First-principles data

crystal  symmetry  method  theoretical band gap with spin-orbit coupling [eV]
ordered Cd₀.₁₂₅Zn₀.₈₇₅Se  F4̄3m  hybrid DFT (HSE06)  2.08